Simulation summary

## the aqueous cleavage of the Si-Cl bond of Si(OSiH3)(OH)2-Cl (a cluster model of SiO2 with leftover Cl) by acid hydrolysis with H3O⁺, 3 further explicit waters, etchant at 1 mol/L, associative path
ωB97M-V/SMD//B3LYP-D4 results
remark: this method missed its lab check; the change with temperature is unreliable; probably too high, as the hydronium must stay beside the bond
Gibbs energy barrier at 80 °C (largest rise from the reactants or any minimum reached first): 73.3 kJ/mol
log10 of the Eyring rate per bond in s⁻¹ (80 °C, 1 mol/L of etchant): 2.0
Gibbs energy barrier at 160 °C (largest rise from the reactants or any minimum reached first): 90.9 kJ/mol
log10 of the Eyring rate per bond in s⁻¹ (160 °C, 1 mol/L of etchant): 2.0

## W–O bond cleavage in WO2(OH)-OWO2OH (a cluster model of WO3) by H3PO4 in aqueous solution, 3 added explicit waters, c(etchant) = 1 mol/L, via initial addition of the new group to the metal
ωB97M-V/SMD//B3LYP-D4 results
remark: this method missed its lab check; the change with temperature is unreliable; rough, as its top isn't a saddle; the metal has fewer neighbors than in many solids, so may react far more easily than its film; the metal may hold too few waters; ωB97M-V's barriers on metals are below measured ones; forms with a further bridge, which can be much lower, were left out
Gibbs energy barrier at 80 °C (largest rise from the reactants or any minimum reached first): 43.9 kJ/mol
log10 of the Eyring rate per bond in s⁻¹ (80 °C, 1 mol/L of etchant): 6.4
Gibbs energy barrier at 160 °C (largest rise from the reactants or any minimum reached first): 45.0 kJ/mol
log10 of the Eyring rate per bond in s⁻¹ (160 °C, 1 mol/L of etchant): 7.5

## aqueous cleavage of the In-O bond of In(OH)2(H2O)-OSn(OH)3 (a cluster model of an oxide of In, Ga, Zn or Sn, such as IGZO or ITO) by OH⁻, 3 more waters included explicitly, 1 mol dm⁻³ etchant, proceeds by hydrolysis
ωB97M-V/SMD//B3LYP-D4 results
remark: this method missed its lab check; the change with temperature is unreliable; the metal has fewer neighbors than in many solids, so may react far more easily than its film; the metal may hold too few waters; ωB97M-V's barriers on metals are below measured ones; forms with a further bridge, which can be much lower, were left out
Gibbs energy barrier at 80 °C (largest rise from the reactants or any minimum reached first): 40.8 kJ/mol
log10 of the Eyring rate per bond in s⁻¹ (80 °C, 1 mol/L of etchant): 6.8

## OH⁻-mediated Ga–As bond scission in the GaAs model cluster Ga(OH)2(H2O)-AsH2 in water, no further explicit waters, etchant at 1 mol/L, hydrolysis
ωB97M-V/SMD//B3LYP-D4 results
remark: this method missed its lab check; the change with temperature is unreliable; the metal has fewer neighbors than in many solids, so may react far more easily than its film; the metal may hold too few waters; with so few waters the separated reactants lie too high, so the etchant seems too reactive; ωB97M-V's barriers on metals are below measured ones
Gibbs energy barrier at 80 °C (largest rise from the reactants or any minimum reached first): 88.7 kJ/mol
log10 of the Eyring rate per bond in s⁻¹ (80 °C, 1 mol/L of etchant): -0.3

## the aqueous cleavage of the Si-O bond of Si(CH3)2(OH)-OSi(OH)3 (a cluster model of a low-k organosilicate) by OH⁻, 3 further explicit waters, etchant at 1 mol/L, associative path
ωB97M-V/SMD//B3LYP-D4 results
remark: this method missed its lab check; the change with temperature is unreliable
Gibbs energy barrier at 80 °C (largest rise from the reactants or any minimum reached first): 78.7 kJ/mol
log10 of the Eyring rate per bond in s⁻¹ (80 °C, 1 mol/L of etchant): 1.2

## Zr–N bond cleavage in Zr(OH)3-NHZr(OH)3 (a cluster model of an oxidized zirconium nitride surface) by H3PO4 in aqueous solution, 3 added explicit waters, c(etchant) = 1 mol/L, via initial addition of the new group to the metal
ωB97M-V/SMD//B3LYP-D4 results
remark: this method missed its lab check; the change with temperature is unreliable; rough, as its top isn't a saddle; the metal has fewer neighbors than in many solids, so may react far more easily than its film; the metal may hold too few waters; ωB97M-V's barriers on metals are below measured ones; forms with a further bridge, which can be much lower, were left out
Gibbs energy barrier at 80 °C (largest rise from the reactants or any minimum reached first): 62.7 kJ/mol
log10 of the Eyring rate per bond in s⁻¹ (80 °C, 1 mol/L of etchant): 3.6
Gibbs energy barrier at 160 °C (largest rise from the reactants or any minimum reached first): 63.8 kJ/mol
log10 of the Eyring rate per bond in s⁻¹ (160 °C, 1 mol/L of etchant): 5.3

## aqueous-phase H2O2 oxidation of the SiH2(OH)-SiH2OH cluster model of Si at its Si-Si bond, multistep oxidation in 1 M etchant with 3 extra explicit solvent waters
ωB97M-V/SMD//B3LYP-D4 results
remark: this method missed its lab check; the change with temperature is unreliable
Gibbs energy barrier at 80 °C (largest rise from the reactants or any minimum reached first): 97.8 kJ/mol
log10 of the Eyring rate per bond in s⁻¹ (80 °C, 1 mol/L of etchant): -1.6

## Si–Si bond breaking by HF attack on SiH2(OH)-SiH3 in water (cluster model for Si), 3 extra explicit H2O, [etchant] = 1 M, associative pathway
ωB97M-V/SMD//B3LYP-D4 results
remark: this method missed its lab check; the change with temperature is unreliable
Gibbs energy barrier at 80 °C (largest rise from the reactants or any minimum reached first): 91.6 kJ/mol
log10 of the Eyring rate per bond in s⁻¹ (80 °C, 1 mol/L of etchant): -0.7

## the aqueous cleavage of the Si-O bond of Si(OSiH3)F2-OSiH3 (a cluster model of SiO2) by HF2⁻, 3 further explicit waters, etchant at 1 mol/L, associative path
ωB97M-V/SMD//B3LYP-D4 results
remark: this method missed its lab check; the change with temperature is unreliable
Gibbs energy barrier at 80 °C (largest rise from the reactants or any minimum reached first): 34.7 kJ/mol
log10 of the Eyring rate per bond in s⁻¹ (80 °C, 1 mol/L of etchant): 7.7

## reaction of Si(OH)F2–OSiH3 (model compound for SiO2) with H3PO4 and the H3O⁺ ion that cleaves the Si–O linkage in water, explicit solvation by 3 extra waters, 1 molar etchant in preassociated form, associative channel
ωB97M-V/SMD//B3LYP-D4 results
remark: this method missed its lab check; the change with temperature is unreliable
Gibbs energy barrier at 80 °C (largest rise from the reactants or any minimum reached first): 66.8 kJ/mol
log10 of the Eyring rate per bond in s⁻¹ (80 °C, 1 mol/L of preassociated etchant): 3.0
Gibbs energy barrier at 160 °C (largest rise from the reactants or any minimum reached first): 82.6 kJ/mol
log10 of the Eyring rate per bond in s⁻¹ (160 °C, 1 mol/L of preassociated etchant): 3.0

## the aqueous cleavage of the Ta-O bond of TaO(OH)2-OTaO(OH)2 (a cluster model of Ta2O5) by H2SO4, 3 further explicit waters, etchant at 1 mol/L, its parts already together, a path on which the metal first binds the new group
ωB97M-V/SMD//B3LYP-D4 results
remark: this method missed its lab check; the change with temperature is unreliable; the metal has fewer neighbors than in many solids, so may react far more easily than its film; the metal may hold too few waters; ωB97M-V's barriers on metals are below measured ones; forms with a further bridge, which can be much lower, were left out
Gibbs energy barrier at 80 °C (largest rise from the reactants or any minimum reached first): 60.7 kJ/mol
log10 of the Eyring rate per bond in s⁻¹ (80 °C, 1 mol/L of preassociated etchant): 3.9
Gibbs energy barrier at 160 °C (largest rise from the reactants or any minimum reached first): 61.5 kJ/mol
log10 of the Eyring rate per bond in s⁻¹ (160 °C, 1 mol/L of preassociated etchant): 5.5

## hydrolysis of the Si–N bond in the silicon nitride cluster model Si(NH2)2F-NHSiH3 by water in aqueous solution, neat H₂O, associative path, 4 added explicit H₂O
ωB97M-V/SMD//B3LYP-D4 results
remark: this method missed its lab check; the change with temperature is unreliable; ωB97M-V's Si-N barriers are far below those from measured etch rates
Gibbs energy barrier at 80 °C (largest rise from the reactants or any minimum reached first): 70.8 kJ/mol
log10 of the Eyring rate per bond in s⁻¹ (80 °C, in pure water): 2.4
Gibbs energy barrier at 160 °C (largest rise from the reactants or any minimum reached first): 87.8 kJ/mol
log10 of the Eyring rate per bond in s⁻¹ (160 °C, in pure water): 2.4

## Si–Ge bond cleavage in Si(GeH3)2F-GeH3 (a cluster model of SiGe) by HF in aqueous solution, 3 extra explicit H2O, [etchant] = 1 M, associative pathway
ωB97M-V/SMD//B3LYP-D4 results
remark: this method missed its lab check; the change with temperature is unreliable; ωB97M-V's barriers for Ge and SiGe are far above those from measured etch rates
Gibbs energy barrier at 80 °C (largest rise from the reactants or any minimum reached first): 86.2 kJ/mol
log10 of the Eyring rate per bond in s⁻¹ (80 °C, 1 mol/L of etchant): 0.1

## aqueous-phase hydrolysis of the Si-O linkage by water in the Si(OSiH3)3-OH cluster representing SiO2, neat H₂O, associative path, 3 added explicit H₂O
ωB97M-V/SMD//B3LYP-D4 results
remark: this method missed its lab check; the change with temperature is unreliable
Gibbs energy barrier at 80 °C (largest rise from the reactants or any minimum reached first): 92.5 kJ/mol
log10 of the Eyring rate per bond in s⁻¹ (80 °C, in pure water): -0.8
Gibbs energy barrier at 160 °C (largest rise from the reactants or any minimum reached first): 108.3 kJ/mol
log10 of the Eyring rate per bond in s⁻¹ (160 °C, in pure water): -0.1

## aqueous cleavage of the Si-O bond of Si(C2H5)(OH)2-OSiH3 (a cluster model of a low-k film or a silane's monolayer) by water, neat H₂O, associative path, 3 added explicit H₂O
ωB97M-V/SMD//B3LYP-D4 results
remark: this method missed its lab check; the change with temperature is unreliable
Gibbs energy barrier at 80 °C (largest rise from the reactants or any minimum reached first): 122.0 kJ/mol
log10 of the Eyring rate per bond in s⁻¹ (80 °C, in pure water): -5.2
Gibbs energy barrier at 160 °C (largest rise from the reactants or any minimum reached first): 138.4 kJ/mol
log10 of the Eyring rate per bond in s⁻¹ (160 °C, in pure water): -3.7

## the aqueous oxidation of the Ge-Si bond of Ge(OH)2F-SiH3 (a cluster model of SiGe) by peracetic acid, 3 further explicit waters, etchant at 1 mol/L, multistep oxidation
ωB97M-V/SMD//B3LYP-D4 results
remark: this method missed its lab check; the change with temperature is unreliable; a lower path may exist; ωB97M-V's barriers for Ge and SiGe are far above those from measured etch rates
Gibbs energy barrier at 80 °C (largest rise from the reactants or any minimum reached first): 86.9 kJ/mol
log10 of the Eyring rate per bond in s⁻¹ (80 °C, 1 mol/L of etchant): 0.0

## aqueous-phase silicon–oxygen bond scission by H3PO4 in silicon oxynitride modeled as the Si(OSiH3)2(NH2)-OSiH3 cluster, 3 extra explicit H2O, [etchant] = 1 M, associative pathway
ωB97M-V/SMD//B3LYP-D4 results
remark: this method missed its lab check; the change with temperature is unreliable; probably overstates the barrier, as another protonated group would leave first
Gibbs energy barrier at 80 °C (largest rise from the reactants or any minimum reached first): 55.4 kJ/mol
log10 of the Eyring rate per bond in s⁻¹ (80 °C, 1 mol/L of etchant): 4.7
Gibbs energy barrier at 160 °C (largest rise from the reactants or any minimum reached first): 70.8 kJ/mol
log10 of the Eyring rate per bond in s⁻¹ (160 °C, 1 mol/L of etchant): 4.4

## hydrolytic cleavage of the silicon–carbon bond in Si(OH)3-CH2CH2SiH3 (a molecular model for SiC or SiCO) by H3O⁺ in aqueous acid, microsolvated by 3 additional H2O, c(etchant) = 1 mol/L, dissociative path
ωB97M-V/SMD//B3LYP-D4 results
remark: this method missed its lab check; the change with temperature is unreliable; probably too high, as the hydronium must stay beside the bond
Gibbs energy barrier at 80 °C (largest rise from the reactants or any minimum reached first): 198.7 kJ/mol
log10 of the Eyring rate per bond in s⁻¹ (80 °C, 1 mol/L of etchant): -16.5
Gibbs energy barrier at 160 °C (largest rise from the reactants or any minimum reached first): 212.8 kJ/mol
log10 of the Eyring rate per bond in s⁻¹ (160 °C, 1 mol/L of etchant): -12.7

## aqueous cleavage of the Si-N bond of SiCl(OH)2-NHSiH3 (a cluster model of nitride with leftover Cl) by water, neat H₂O, associative path, 3 added explicit H₂O
ωB97M-V/SMD//B3LYP-D4 results
remark: this method missed its lab check; the change with temperature is unreliable; ωB97M-V's Si-N barriers are far below those from measured etch rates
Gibbs energy barrier at 80 °C (largest rise from the reactants or any minimum reached first): 67.3 kJ/mol
log10 of the Eyring rate per bond in s⁻¹ (80 °C, in pure water): 2.9
Gibbs energy barrier at 160 °C (largest rise from the reactants or any minimum reached first): 82.7 kJ/mol
log10 of the Eyring rate per bond in s⁻¹ (160 °C, in pure water): 3.0

## the aqueous cleavage of the Si-O bond of Si(OSiH3)2(OH)-OSiH3 (a cluster model of SiO2) by water (helped by NH3), 3 further explicit waters, etchant at 1 mol/L, associative path
ωB97M-V/SMD//B3LYP-D4 results
remark: this method missed its lab check; the change with temperature is unreliable
Gibbs energy barrier at 80 °C (largest rise from the reactants or any minimum reached first): 71.0 kJ/mol
log10 of the Eyring rate per bond in s⁻¹ (80 °C, 1 mol/L of etchant): 2.4

## aqueous cleavage of the Si-Si bond of Si(OSiH3)3-SiH3 (a cluster model of silicon under its native oxide) by HF, 3 extra explicit H2O, [etchant] = 1 M, associative pathway
ωB97M-V/SMD//B3LYP-D4 results
remark: this method missed its lab check; the change with temperature is unreliable
Gibbs energy barrier at 80 °C (largest rise from the reactants or any minimum reached first): 110.8 kJ/mol
log10 of the Eyring rate per bond in s⁻¹ (80 °C, 1 mol/L of etchant): -3.5

## aqueous-phase hydrolysis of the Si-O linkage by water in the Si(OH)3-OSiH3 cluster representing SiO2, 1 further explicit water, in pure water, associative path
ωB97M-V/SMD//B3LYP-D4 results
remark: this method missed its lab check; the change with temperature is unreliable
Gibbs energy barrier at 80 °C (largest rise from the reactants or any minimum reached first): 122.5 kJ/mol
log10 of the Eyring rate per bond in s⁻¹ (80 °C, in pure water): -5.2
Gibbs energy barrier at 160 °C (largest rise from the reactants or any minimum reached first): 136.9 kJ/mol
log10 of the Eyring rate per bond in s⁻¹ (160 °C, in pure water): -3.6

## the aqueous cleavage of the Ge-Sn bond of GeH2(OH)-SnH3 (a cluster model of GeSn) by HF2⁻, 3 further explicit waters, etchant at 1 mol/L, direct path with no adduct
ωB97M-V/SMD//B3LYP-D4 results
remark: this method missed its lab check; the change with temperature is unreliable
Gibbs energy barrier at 80 °C (largest rise from the reactants or any minimum reached first): 116.0 kJ/mol
log10 of the Eyring rate per bond in s⁻¹ (80 °C, 1 mol/L of etchant): -4.3

## reaction of Si(OH)2F–OSiH3 (model compound for SiO2) with H3PO4 and the H3O⁺ ion that cleaves the Si–O linkage in water, explicit solvation by 3 extra waters, 1 molar etchant in preassociated form, associative channel
ωB97M-V/SMD//B3LYP-D4 results
remark: this method missed its lab check; the change with temperature is unreliable
Gibbs energy barrier at 80 °C (largest rise from the reactants or any minimum reached first): 77.3 kJ/mol
log10 of the Eyring rate per bond in s⁻¹ (80 °C, 1 mol/L of preassociated etchant): 1.4
Gibbs energy barrier at 160 °C (largest rise from the reactants or any minimum reached first): 94.9 kJ/mol
log10 of the Eyring rate per bond in s⁻¹ (160 °C, 1 mol/L of preassociated etchant): 1.5

## the aqueous cleavage of the Si-N bond of Si(NH2)3-NHSiH3 (a cluster model of silicon nitride) by H2O2 (keeping its O-O bond), 3 further explicit waters, etchant at 1 mol/L, associative path
ωB97M-V/SMD//B3LYP-D4 results
remark: this method missed its lab check; the change with temperature is unreliable; ωB97M-V's Si-N barriers are far below those from measured etch rates
Gibbs energy barrier at 80 °C (largest rise from the reactants or any minimum reached first): 64.9 kJ/mol
log10 of the Eyring rate per bond in s⁻¹ (80 °C, 1 mol/L of etchant): 3.3

## Ga–As bond cleavage in Ga(OH)2(H2O)-AsH2 (a cluster model of GaAs) by H3PO4 in aqueous solution, 1 further explicit water, etchant at 1 mol/L, a path on which the metal first binds the new group
ωB97M-V/SMD//B3LYP-D4 results
remark: this method missed its lab check; the change with temperature is unreliable; the metal has fewer neighbors than in many solids, so may react far more easily than its film; the metal may hold too few waters; ωB97M-V's barriers on metals are below measured ones
Gibbs energy barrier at 80 °C (largest rise from the reactants or any minimum reached first): 66.9 kJ/mol
log10 of the Eyring rate per bond in s⁻¹ (80 °C, 1 mol/L of etchant): 3.0
Gibbs energy barrier at 160 °C (largest rise from the reactants or any minimum reached first): 66.2 kJ/mol
log10 of the Eyring rate per bond in s⁻¹ (160 °C, 1 mol/L of etchant): 5.0

## Hf–N bond breaking by OH⁻(aq) in the Hf(OH)3-NHHf(OH)3 cluster model of an oxidized Hf nitride surface, 3 more waters included explicitly, 1 mol dm⁻³ etchant, proceeds by hydrolysis
ωB97M-V/SMD//B3LYP-D4 results
remark: this method missed its lab check; the change with temperature is unreliable; the metal has fewer neighbors than in many solids, so may react far more easily than its film; the metal may hold too few waters; ωB97M-V's barriers on metals are below measured ones; forms with a further bridge, which can be much lower, were left out
Gibbs energy barrier at 80 °C (largest rise from the reactants or any minimum reached first): 47.2 kJ/mol
log10 of the Eyring rate per bond in s⁻¹ (80 °C, 1 mol/L of etchant): 5.9

## reaction Si(OH)3-OGa(OH)2(H2O) + HF + H3O⁺ (aqueous Si–O cleavage, Ga silicate cluster model), explicit solvation by 3 extra waters, 1 molar etchant in preassociated form, associative channel
ωB97M-V/SMD//B3LYP-D4 results
remark: this method missed its lab check; the change with temperature is unreliable; the metal has fewer neighbors than in many solids, so may react far more easily than its film; the metal may hold too few waters; forms with a further bridge, which can be much lower, were left out
Gibbs energy barrier at 80 °C (largest rise from the reactants or any minimum reached first): 53.7 kJ/mol
log10 of the Eyring rate per bond in s⁻¹ (80 °C, 1 mol/L of preassociated etchant): 4.9

## OH⁻-mediated In–As bond scission in the InAs model cluster In(OH)2(H2O)-AsH2 in water, 3 more waters included explicitly, 1 mol dm⁻³ etchant, proceeds by hydrolysis
ωB97M-V/SMD//B3LYP-D4 results
remark: this method missed its lab check; the change with temperature is unreliable; the metal has fewer neighbors than in many solids, so may react far more easily than its film; the metal may hold too few waters; ωB97M-V's barriers on metals are below measured ones
Gibbs energy barrier at 80 °C (largest rise from the reactants or any minimum reached first): 110.9 kJ/mol
log10 of the Eyring rate per bond in s⁻¹ (80 °C, 1 mol/L of etchant): -3.5

## the aqueous cleavage of the Si-O bond of SiH2(OH)-OSiH3 (a cluster model of hydrogen silsesquioxane) by HF, 3 further explicit waters, etchant at 1 mol/L, associative path
ωB97M-V/SMD//B3LYP-D4 results
remark: this method missed its lab check; the change with temperature is unreliable
Gibbs energy barrier at 80 °C (largest rise from the reactants or any minimum reached first): 57.7 kJ/mol
log10 of the Eyring rate per bond in s⁻¹ (80 °C, 1 mol/L of etchant): 4.3

## Si–N bond cleavage in the silicon oxynitride cluster model Si(OSiH3)2(OH)-NHSiH3 by HF2⁻ in aqueous solution, 3 extra explicit H2O, [etchant] = 1 M, associative pathway
ωB97M-V/SMD//B3LYP-D4 results
remark: this method missed its lab check; the change with temperature is unreliable; a lower path may exist; ωB97M-V's Si-N barriers are far below those from measured etch rates
Gibbs energy barrier at 80 °C (largest rise from the reactants or any minimum reached first): 66.2 kJ/mol
log10 of the Eyring rate per bond in s⁻¹ (80 °C, 1 mol/L of etchant): 3.1

## the aqueous cleavage of the Si-N bond of Si(NH2)-NH at a corner of the cage Si4(NH)6, whose other corners bear H (a cluster model of silicon nitride) by H3PO4, 3 further explicit waters, etchant at 1 mol/L, direct path with no adduct
ωB97M-V/SMD//B3LYP-D4 results
remark: this method missed its lab check; the change with temperature is unreliable; ωB97M-V's Si-N barriers are far below those from measured etch rates
Gibbs energy barrier at 80 °C (largest rise from the reactants or any minimum reached first): 20.5 kJ/mol
log10 of the Eyring rate per bond in s⁻¹ (80 °C, 1 mol/L of etchant): 9.8
Gibbs energy barrier at 160 °C (largest rise from the reactants or any minimum reached first): 37.5 kJ/mol
log10 of the Eyring rate per bond in s⁻¹ (160 °C, 1 mol/L of etchant): 8.4